First-principles data

PET-MAD (a learned potential) run on oxygen on a monolayer of Ni on Cu(111) at +1.2% strain finished: oxygen adsorption energy (θ = 1/4 ML) = -3.97 eV, differential Ead of O (θ from 1/4 to 1/2 ML) = -3.04 eV, differential Ead of O (θ from 1/2 to 1 ML) = -1.40 eV, perpendicular stretch frequency ν⊥ of O adatoms at 1/4 ML = 498 cm-1
PET-MAD (a learned potential) run on C hopping along Si³⁺-O-Ge(for Si⁴⁺) at a Si(110)/SiO2 interface, model A (across 1: Si-O-Si 125°) at -0.1% strain finished: defect formation energy relative to the atom in c-Si = 2.19 eV, energy change ΔE of the diffusion jump = 1.10 eV
DFT (r2SCAN) run on W Σ7(123) GB with interstitial O at site 1 finished: excess volume = 0.436 Å, specific resistance = 1.467 fΩ m²
PET-MAD (a learned potential) run on B hopping along Si⁰-Si³⁺-O at a Si(110)/SiO2 interface, model E (entry 2: Si-Si 2.30 Å, Si-O-Si 121°) with charge +1 finished: formation energy referenced to the atom in crystalline Si and the host in the same charge state = 2.34 eV, energy change ΔE of the diffusion jump = 0.814 eV
PET-MAD (a learned potential) run on antimony atom migrating along Si(III)-Si(III)-O at the interface of (001)-oriented silicon with SiO₂ (model B, entry no. 2, Si-Si distance of 2.26 Å and Si-O-Si angle of 125 degrees) finished: defect formation energy relative to the atom in c-Si = 3.92 eV, energy change ΔE of the diffusion jump = 0.998 eV
PET-MAD (a learned potential) run on interfacial As diffusing along the Se-Si(IV)-O pathway at SiO₂/Si(111) with Se in place of one O (model D, around site no. 14, θ(Si-O-Si) = 133° and 164°) finished: defect formation energy relative to the atom in c-Si = 3.98 eV, energy change ΔE of the diffusion jump = 0.615 eV
HSE06 with spin–orbit coupling run on Ga-for-Si substitution in layer 4 of a-Ti₀.₃₃(Si,Ge)0.67/Si₀.₅Ge₀.₅ interface sample 2 (site 1, NN: 1 Ge + 3 Si) finished: energy change on segregation from the bulk = 0.0179 eV, ΔSBH for electrons = 0.683 eV
kinetic Monte Carlo on the mean of r²SCAN and BEEF-vdW run on O_ads on Pt(111) (O₂ dose 1000 L, dosing temperature 350 K) (remark: a saddle wasn't confirmed) finished: O* coverage = 0.088 ML
BEEF-vdW (Quantum ESPRESSO) run on O adsorbed on a Ru/Rh/Ru(0001) sandwich structure strained by +2% finished: oxygen adsorption energy (θ = 1/4 ML) = -3.00 eV, differential Ead of O (θ from 1/4 to 1/2 ML) = -2.47 eV, differential Ead of O (θ from 1/2 to 1 ML) = -2.00 eV, perpendicular stretch frequency ν⊥ of O adatoms at 1/4 ML = 456 cm-1
the mean of r²SCAN and BEEF-vdW run on O₂ on pristine K(110) (remark: a saddle wasn't confirmed; may be unconverged) finished: initial work function before O₂ adsorbs = 2.46 eV
PET-MAD (a learned potential) run on P migration along Si³⁺-O-Si⁴⁺ at the Si(110)/SiO₂ interface under +4.4% strain (model A, across site 19, Si-O-Si angle 143°) finished: energy change ΔE of the diffusion jump = 0.0973 eV, migration barrier Em = 1.18 eV
PET-MAD (a learned potential) run on Si hopping along Si²⁺-O-Si⁴⁺ at a Si(110)/SiO2 interface, model D (across 18: Si-O-Si 140°) finished: defect formation energy relative to the atom in c-Si = 3.83 eV, energy change ΔE of the diffusion jump = 0.998 eV